Calculated properties

BEEF-vdW run on V₆MnCo (space group Pm3̄) finished: average volume per atom = 12.7 Å^3/atom